First-principles data

| Crystal | Space group | Case | Method | Result |
|---|---|---|---|---|
| orthorhombic SnAgNi₂ | Ama2 | - | DFT (PBEsol) | near-Fermi-level density of states (DOS, window half-width ≈ 0.2 eV) 0.647 states/eV per atom |
| Hg2Mg3ZnSSe5 | Cm | - | hybrid DFT (HSE06) | mixing enthalpy with respect to Cm Hg₂Zn₄SSe₅ and Cm Hg₂Mg₄SSe₅ 2.531 meV atom⁻¹ |
| trigonal AlGa₅In₂P₈ | P3m1 | Vac(Ga) (q = 0) (site 4 of 5), 48-atom host supercell | r2SCAN+D3(BJ)-ATM | maximum local spin moment 0.410 μB |
| monoclinic HgCdTe₂ | P2₁/c | - | GAM | conduction-band effective mass 0.22 m_e |